Calculations on LaIr₂Al₂ (P4/nmm) with r2SCAN yield a total magnetic moment per atom of 0.00 Bohr magnetons per atom.

Calculations on Sr2CuF6 (Cmce) with r2SCAN+U yield a bulk modulus B of 73 GPa.